Crystal; Symmetry; Theory; B0 [GPa]
TaRhNi2; P4/mmm; DFT-r2SCAN; 255